DFT results

1. rhombohedral Ti6Ru6OsAl (space group No. 148), (10-11) surface: r²SCAN surface formation energy 3.01 J m⁻²
2. monoclinic TiAl2 (space group No. 12), (001) surface: GGA-PBEsol surface formation energy 1.57 J m⁻²